DFT results

DFT (PBEsol) run on TaOsSb, thin film exposing the (110) face, ≈13-Å-thick layer with the outermost Sb substituted by Bi, indices in the ordered crystal's lattice basis finished: mean nearest-neighbor separation = 2.622 angstrom, separation of the outermost nuclei along the surface normal = 11.75 angstrom, substituent–host nearest-neighbor distance in the film = 2.885 angstrom
HSE06 hybrid DFT run on tetragonal Zr2N2O(101) slab in I4/mmm, thickness t = 11.3 Å finished: mean nearest-neighbor separation = 2.015 angstrom, film thickness (nucleus to nucleus) = 9.329 angstrom, minimum interatomic distance = 1.953 angstrom
DFT (PBEsol) run on Hf2NbGa, thin film exposing the (110) face, roughly 7 Å in thickness, outermost Ga sites occupied by In finished: mean nearest-neighbor separation = 2.852 angstrom, separation of the outermost nuclei along the surface normal = 5.883 angstrom, substituent–host nearest-neighbor distance in the film = 2.959 angstrom
DFT (PBEsol) run on Sc6SiSe5, thin film exposing the (010) face, ~12 Å slab cut parallel to {110} of the cubic parent structure, with Al occupying the outermost Sc sites finished: mean nearest-neighbor separation = 2.610 angstrom, separation of the outermost nuclei along the surface normal = 9.707 angstrom, substituent–host nearest-neighbor distance in the film = 2.465 angstrom
r2SCAN meta-GGA run on Pd5Au7 in C2/m, (100) surface, 12.8 Å film finished: mean nearest-neighbor separation = 2.802 angstrom, film thickness (nucleus to nucleus) = 11.30 angstrom, minimum interatomic distance = 2.762 angstrom
r2SCAN meta-GGA run on monoclinic Mg2Pd4Sn3(001) slab in C2/m, thickness t = 9.1 Å finished: mean nearest-neighbor separation = 2.752 angstrom, film thickness (nucleus to nucleus) = 7.465 angstrom, minimum interatomic distance = 2.701 angstrom
r2SCAN meta-GGA run on orthorhombic SrAuAg(110) slab in Pnma, thickness t = 7.9 Å finished: mean nearest-neighbor separation = 2.904 angstrom, film thickness (nucleus to nucleus) = 7.209 angstrom, minimum interatomic distance = 2.736 angstrom
r2SCAN meta-GGA run on monoclinic Sr2PdIn2(001) slab in C2/m, thickness t = 11.0 Å finished: mean nearest-neighbor separation = 2.956 angstrom, film thickness (nucleus to nucleus) = 8.359 angstrom, minimum interatomic distance = 2.708 angstrom